Computed values

Crystal; Case; Method; Remark; Ground-state QTAIM charge of Mg [e]; net Bader charge of the core-ionized magnesium atom, core-hole charge included [e]; Spread of initial-state Mg 2p3/2 binding-energy shifts over like sites (maximum minus minimum) [eV]
clean (100) surface of MgO; "surface Mg atom (bonded to 5 O, and to O of the adsorbate; 0.1 Å above the adsorbate-free surface's top heavy atom; one of 2 alike) beside reacted acetic acid (split into C2H3O2 (on Mg) and H (on O)), at a coverage of 0.71/nm²"; r2SCAN on r2SCAN+rVV10 geometries; other products may be lower; 1.69; 2.29; 0.11